Computed values

We ran r²SCAN+rVV10 on tetrakis(dimethylamido)hafnium adsorbed on a full inhibitor layer of aniline (bound by aniline → C6H6N* + H*; 2.7 per nm²) on NiSi(010) without adsorbates, in the Pnma convention that takes b as the shortest axis (cell footprint 1.13 nm²) (remark: the slab has a lower form) and found that its d(H_ads–Ni_surf), shortest is 2.90 Å, its precursor Hf height above the top non-hydrogen atom of the undisturbed layer is 1.5 Å and its adsorbate net charge from Bader analysis is -0.04 e.